Simulation summary

formula & symmetry & functional & G [GPa] & modulus of elasticity [GPa] & Poisson's ratio & mass density [g/cm³] & bulk modulus under hydrostatic loading [GPa] & universal elastic anisotropy index \\
\hline
SrBiSb2 & P4/mmm & r2SCAN+rVV10 & 13.5 & 37.3 & 0.38 & 7.55 & 50.3 & 1.7 \\
Zn2SnAs3 & Cc & r2SCAN+rVV10 & 20.9 & 56.6 & 0.35 & 5.52 & 65.0 & 0.89 \\